formula & space group & system & method & remark & result \\
\hline
the reaction SiHF2* → SiHF* + F* on Si-terminated NiSi2(111) & - & - & harmonic transition-state theory on r²SCAN+rVV10//rev-vdW-DF2 & the same calculation in rev-vdW-DF2 missed its lab check on barriers & 200 °C forward rate constant, log10(k/s⁻¹) 1.7; 300 °C forward rate constant, log10(k/s⁻¹) 3.5; 400 °C forward rate constant, log10(k/s⁻¹) 4.8; log10(k$_{rev}$/s⁻¹) at 300 °C, per site at unit coverages 5.1 \\
Si$_{46}$N$_{32}$C$_{26}$H$_{28}$ model of a-SiCN:H at 21 at% H & - & one HCl molecule, in the transition state at the diffusion bottleneck of one model cell, within a ring of 11 silicon, 5 carbon and 6 nitrogen atoms, centred 1.77 Å from the nearest atom of the undistorted glass, with a closest contact of 1.42 Å between H and H & r²SCAN+rVV10 & the glass is a bond-switching model; for the intact gas, which may also react with the glass & guest harm. vib. freq. (highest, glass fixed) 2420 1/cm; 2nd highest harmonic frequency from the guest-only partial Hessian 480 1/cm; harmonic vibrational frequency of the guest's 3rd highest mode with the glass atoms frozen 450 1/cm; rigid-host harmonic frequency ω of guest mode 4 (in descending order of frequency) 240 1/cm; rigid-host harmonic frequency ω of guest mode 5 (in descending order of frequency) 110 1/cm \\
alpha-quartz silicon dioxide & P3$_2$21 & substitutional rhenium impurity at the silicon site, net spin moment: 2 μB for charge +1, 1 μB for charge 0 & HISS & such values missed their lab check & spectral width of the emission at T = 0 K (e⁻ capture, initial q = +1) 0.57 eV; emission linewidth at 0 K for hole capture by the 0 charge state 0.60 eV \\
IGZO & P2/m & substitutional technetium impurity at the gallium site, Ga and Zn ordered in rows, charge +2, spin 1, about Cs symmetry, nucleus: In with 6 O at 2.13 to 2.26 Å, 3.67 Å from the atom with the most spin, mean of 2 alike & hybrid DFT (HSE06) & - & Voronoi spin population of the atom 0.004 electrons; l = 0 projected spin population in the atom's PAW sphere 0.001 electrons; atomic p spin population ρ$_p$ (PAW sphere) 0.002 electrons; N$_d$↑ − N$_d$↓ in the atom's PAW sphere 0.001 electrons \\
intermetallic CuAl & C2/m & vacant aluminum site, crystallographic position 2d, occupied by Al in the ideal crystal, for the cell choice having β = 125° & RPBE + dilute-defect thermodynamics & not checked against measurements & low-T effective defect formation energy, E$_f$^eff, for the on-stoichiometry crystal 0.86 eV \\
nitrided SiO2 on Si(001) & - & O atom (bonded to 2 Si at 1.60 to 1.68 Å with an angle of 154°; 2.5 Å from the defect's centre; 0.3 Å into the amorphous SiO2 from the interface) at a regular Si-Si bond with added F (charge -1; 1.2 Å into the Si from the interface) in a stack & HSE06 ΔSCF & atoms' shifts narrowly missed their lab check; one small model of the interface; atoms move off their sites & O 1s chemical shift relative to the same atom in the absence of the defect -0.81 eV \\
the aqueous cleavage of the Si-O bond of Si(OH)-O at a corner of the prism Si6O9, on the edge between its two triangles, whose other corners bear H (a cluster model of SiO2) by acid hydrolysis with H3O⁺ & - & 3 further explicit waters, etchant at 1 mol/L, associative path & ωB97M-V/C-PCM//B3LYP-D4 & this method missed its lab check; in ωB97M-V/SMD it lies below a neighboring minimum, so is no barrier from that side; probably too high, as the hydronium must stay beside the bond & G$_{rel}$ of the 3rd TS (Si–O bond scission with H transfer, T = 25 °C, zero at isolated reactants) 96.2 kJ/mol \\
reaction chain-C6* → CCCCC* + C* on Al/Ir-terminated IrAl(110) & - & chain-C6: a chain of bare carbon atoms & optB88-vdW//rev-vdW-DF2 & the same calculation in rev-vdW-DF2 missed its lab check & transition-state energy relative to the adsorbed reactant 1.97 eV \\